Calculated properties

## ordered Hf0.5Zr0.5STe in Pm, neutral V_Zr, supercell size: 24 atoms
r2SCAN+D3(BJ) results
D(E) averaged from about 0.4 eV below to about 0.4 eV above E_F: 0.319 states/eV per atom

## Al1 Cu1 in C2/m, neutral Cu_Al, supercell size: 36 atoms
PBE+D3(BJ) results
remark: doubtful
D(E) averaged from about 0.4 eV below to about 0.4 eV above E_F: 0.331 states/eV per atom